Measurements on Cu2GeSe3 (Imm2) find a = 5.55 Å (on the paper's own axes) and a density of 5.57 g/cm³.
Task: estimate the r2SCAN meta-GGA result for orthorhombic copper germanium selenide.
Answer: a-axis lattice constant 3.985 Å, b-axis lattice constant 11.73 Å, lattice parameter c 5.541 Å, crystallographic density Dx 5.600 g/cm³, mean nearest-neighbour distance 2.386 Å and shortest nearest-neighbor distance 2.375 Å

Q: What does r2SCAN+rVV10 give for Ni replacing Co in Ru2CoCu2Al5 in P4mm, tetragonal (1 in every 4 substituted)?
A: The substitution energy E_sub is -0.39 eV.

Task: estimate the HSE06 hybrid DFT result for a (100) slab of Pb4Se3Te in Imm2, orthorhombic (6.2 Å thick layer).
Answer: computed Eg^dir 1.472 eV

Q: What does HSE03 give for a (100) slab of Sc4STe5 in C2/m, monoclinic (8.4 Å thick layer) (remark: doubtful: it includes the strain energy of another functional's geometry)?
A: The surface energy per unit area is 0.20 J/m².

Task: estimate the PET-MAD-S 1.6 (machine-learned potential) result for Na replacing Rb in RbCdCO3F in P-6c2, hexagonal (1 in every 6 substituted).
Answer: substitution energy E_sub 0.65 eV

Q: What does DFT-LDA give for a neutral Li vacancy in Li3SrNb4O12 in Im-3 (40-atom cell)?
A: The density of electronic states g(E) within roughly 0.4 eV on either side of the Fermi level is 0.113 states/eV per atom.

Q: What does DFT (PBEsol) give for a neutral Ni-site vacancy (site 2 of 4) in RhCo2Ni9 in P4/mmm, tetragonal (periodic cell with 48 atoms)?
A: The density of electronic states g(E) within roughly 0.4 eV on either side of the Fermi level is 1.443 states/eV per atom, the DOS spin polarization near EF is -59.35 %, the net magnetic moment of the simulation cell (spin only) is 40.01 Bohr magnetons and the highest spin moment of any atom is 1.843 Bohr magnetons.

Task: estimate the BEEF-vdW result for GdCoC2 in Cc.
Answer: density of electronic states g(E) within roughly 0.4 eV on either side of the Fermi level 0.344 states/eV per atom, DOS spin polarization near EF 3.50 % and highest spin moment of any atom 6.744 Bohr magnetons

Q: What does HSE06+D3(BJ) give for a 2D slab of MnRuSe2 in P-4m2, tetragonal (2-layer-thick film) (remark: doubtful: this k-mesh is coarse for a metal)?
A: The workfunction is 4.66 eV.

Q: What does HSE06 hybrid DFT give for a (010) surface slab of Rb2AgNbS4 (slab thickness of about 14 Å)?
A: The ionisation energy is 5.42 eV.

Q: What does DFT (PBEsol) give for a (101) slab of copper sulfate in P-42c, tetragonal (11.8 Å thick layer)?
A: The workfunction is 7.23 eV.

Q: What does HSE06 hybrid DFT give for CuAuInAlTe4 in I-4, tetragonal?
A: The formation energy is -0.41 eV atom⁻¹.